Calculated properties

With ωB97M-V/SMD//B3LYP-D4 with no outer waters, we obtain for aqueous [NbCl6]⁻ (octahedral, singlet) an IAO charge on Nb of 1.23 e and an average Cl ligand charge (IAO) of -0.37 e.
With ωB97M-V/SMD//B3LYP-D4 with no outer waters, we obtain for [NbOF3(OH)2]2- (solvent: water) (geometry: octahedral, multiplicity: 1) an IAO charge on Nb of 1.88 e, an average F ligand charge (IAO) of -0.67 e, an IAO atomic charge of the oxido ligand of -0.81 e, a mean partial charge per coordinated hydroxide in the intrinsic atomic orbital basis of -0.53 e and an IAO charge on the most positive H of 0.384 e.